Computed values

formula, functional, remark, result
"orthorhombic Pd3S (001) deposited on H-phase Ti2AlN (0001), coincidence cell 3", r2SCAN+rVV10, -, work of separation 4.45 J/m²; shortest distance across 2.42 Å; contact potential 0.0944 eV
lorándite TlAsS2 (001) deposited on tetragonal PrOI (001), r2SCAN+rVV10, -, work of separation 0.248 J/m²; shortest distance across 3.65 Å; interface dipole 0.123 eV
face-centered cubic Pb (100) deposited on orthorhombic Bi2O2S (021), r2SCAN+rVV10, this method failed a lab check: work of separation, work of separation 0.487 J/m²
orthorhombic PdGe (111) deposited on rhombohedral Y2C (0001), r2SCAN+rVV10, -, work of separation 2.93 J/m²; shortest distance across 2.67 Å; contact potential 0.465 eV